Formula & Case & Theory & Remark & Bader charge on core-ionised N, counting the hole's positive charge [e] \\
\hline
β-Si3N4(0001) with 6.0 F and 6.0 NH per nm² & surface N atom (bonded to 2 Si, and to F of the adsorbate; 2.8 Å below the adsorbate-free surface's top heavy atom) beside reacted F2 (split into F (on N) and F (on Si)), adsorbed at a surface density of 0.67 × 10¹⁴ per cm² & r2SCAN on r2SCAN+rVV10 geometries & other products may be lower; less sure, as electrons probably drifted into a level that the hole pulls down & -0.97 \\